Calculated properties

Q: What does PBEsol ΔSCF on r²SCAN+rVV10 geometries give for a Cl atom (in Cl3Zr; bonded to Zr, and to Hf of the surface; one of 2 alike) of the adsorbed product of the step ZrCl4 → ZrCl3* + Cl* on pristine monoclinic HfO₂(-111) (coverage 0.76 × 10¹⁴ cm⁻²) (remark: not checked against measurements; the product may have lower forms)?
A: The Cl 2p3/2 binding energy shift relative to Cl bonded to Zr in gas-phase ZrCl₄ is -1.55 eV.